Simulation summary

Within r2SCAN, MgCr₂Se₄(110) surface (Fd3̄m) is found to have a surface energy of 0.82 J/m².
HfGe₂F₈ (C2/m) was studied in HSE06, where its computed band gap equals 6.09 eV.